DFT results

GGA-PBEsol predicts that HfZnO$_3$ (No. 161) (shear strain of +4.5% between the [11$\bar{2}$0] and [0001] directions) has a calculated band gap of 3.51 eV. GGA-PBEsol predicts that YSc2InN4 (Pmm2) (+2% biaxial strain in the (001) plane) has a calculated smallest direct gap of 0.651 eV. PBE+D3(BJ) predicts that GaSBr (No. 59) has a lattice constant a of 3.542 Å, a lattice constant b of 5.052 Å, a lattice constant c of 7.668 Å, a density of 4.397 g/cm³, a mean distance to the nearest neighbour of 2.455 Å and a shortest distance from S to its first shell of neighbours of 2.404 Å. GLLB-SC predicts that Cd$_2$MgTe$_3$ (No. 156) (ε_[11$\bar{2}$0] = -2.4%, uniaxial) has a calculated band gap of 1.87 eV.